DFT results

Formula & Symmetry & Case & Theory & Remark & Result & experiment \\
\hline
RbGaPH & P3m1, trigonal & (112̄0) surface plane, 5.9 Å film & MS1 & doubtful: it includes the strain energy of another functional's geometry & specific surface energy 0.4 J/m² & - \\
Zr₂TiSn₂Se₁₀ & P3m1, trigonal & neutral Zr antisite on the Sn site (site 1 of 2), 45-atom cell, from the pure elements & DFT (LDA) & doubtful: it includes the strain energy of another functional's geometry & E_form -2.2 eV & - \\
sanmartinite (ZnWO₄) & - & As at the Zn position, 1 in 4 & DFT (r2SCAN) & - & unit-cell parameter a 4.728 Å; b 5.707 Å; c-axis lattice parameter 5.050 Å; mean dopant-site bond length (CN = 6) 2.205 Å; ΔV/V (per-atom volumes) 3.580 % & - \\
TaWN & P4/nmm & (100) surface, 6.1 Å film & DFT (r2SCAN) & - & work function 3.8 eV & - \\
Pd & Fm3̄m, cubic & substitutional Ge atom, 1 in 27 & hybrid DFT (HSE06) & doubtful: it includes the strain energy of another functional's geometry & substitution energy -2.5 eV & - \\
TaW₂Mo & F4̄3m, cubic & - & rev-vdW-DF2 & doubtful: it includes the strain energy of another functional's geometry & heat of formation -0.1 eV per atom & - \\
Nb4Co3Rh & Fmm2 & - & SevenNet-l3i5 (machine-learned potential) & doubtful: the cell and its end members may not have kept one structure & ΔH_mix relative to NbRh (Pmma) and NbCo (Pmma) 26.34 meV atom⁻¹ & - \\
β-PbO2 & P42/mnm & - & hybrid DFT (HSE06) & - & theoretical E_gap 0.0 eV & optical gap = 1.7 eV (β) \\
CdZnO₂ & Pna2₁, orthorhombic & (010) surface plane, 6.9 Å film & DFT (LDA) & - & ionisation energy 6.1 eV & - \\
CaPdSnGe & Cmc2₁, orthorhombic & - & DFT (r2SCAN) & - & mean separation ⟨d⟩ between germanium and its 12 closest neighbors 3.128 Å & - \\
HgZnS₂ & Pmn2₁, orthorhombic & (110) surface plane, 10.6 Å film & MS1 & doubtful: it includes the strain energy of another functional's geometry & specific surface energy 0.5 J/m² & - \\
BaMgAu₂Zn₂ & P3̄m1, trigonal & (101̄0) surface plane, 11.7 Å film & HISS & - & work function 3.9 eV & - \\
Zr₃Ni₄Ge₂Si₂ & C2/m, monoclinic & neutral H interstitial, 33-atom cell, from the pure elements & DFT (r2SCAN) & - & E_form 0.7 eV & - \\
BaCu4P2 & C2/m & (110) surface, 11.4 Å film & DFT (LDA) & - & work function 4.5 eV & - \\
AlB₅N₆ & P3m1, trigonal & Ga at the B position (site 5 of 5), 20% Ga & HLE16 & - & theoretical widest band gap in the vicinity of the Fermi level 3.635 eV; theoretical energy gap between occupied and unoccupied states 3.635 eV & - \\
Ta3NbN4O4 & Cm & - & DFT (r2SCAN) & doubtful & CBM effective mass 1.47 m_e & - \\